Computed values

Crystal, System, Functional, Remark, Initial-state contribution to the O 1s binding energy shift from the average over O atoms in the defect-free film [eV], "ΔEB(O 1s, initial state) with respect to the same site in the defect-free cell [eV]"
"a-InGaZnO4 (low density, 5.24 g/cc)", "O atom (bonded to 2 In and 1 Zn; 3.45 Å from the defect) at interstitial H (charge -1; as H on metal; nearest metals Zn at 1.7 Å, Zn at 1.8 Å, In at 3.1 Å, In at 3.4 Å and Zn at 3.7 Å)", r2SCAN, "not checked against measurements; a learned potential made the glass; the structure isn't a minimum in HSE06; usually not the lowest form at this charge; includes a lasting rearrangement of the glass; without the cell's charged background, about 0.2 eV higher per unit of positive charge; with the core hole its sign may differ", -0.60, 0.03